First-principles data

compound & case & functional & remark & result \\
\hline
bare Cu(111) & tricarbonyl(2,3-dimethylbutadiene)ruthenium adsorbed on a full inhibitor layer of pyridine (bound by pyridine → C5H4N* + ½ H2; 4.7 per nm²), less one molecule per cell,, 1.48 nm² cell & r2SCAN+rVV10 & - & d(O_mol···H_inh), shortest 2.38 Å; height of the precursor Ru atom above the topmost heavy atom of the undisturbed layer 2.5 Å; adsorbate net charge from Bader analysis -0.04 e \\
clean Mo(110) & Mo(CO)6 adsorbed on a full inhibitor layer of methanesulfonic acid (bound by MeSO3H → CH3SO3* + ½ H2; 5.9 per nm²), less one molecule per cell,, 1.54 nm² cell & r2SCAN+rVV10 & the reference layer relaxed to a lower form & d(O_mol···H_inh), shortest 2.54 Å; height of the precursor Mo atom above the topmost heavy atom of the undisturbed layer 3.3 Å; adsorbate net charge from Bader analysis -0.21 e \\